Simulation summary

formula; space group; functional; EFG tensor eigenvalue Vzz for N [×10²¹ V/m²]; electric field gradient asymmetry η at the nitrogen nucleus; N quadrupolar coupling magnitude [MHz]; highest ν_NQR(N) [MHz]
C24H21F2NO3; P1; r2SCAN+rVV10; -6.36; 0.49; 3.14; 2.74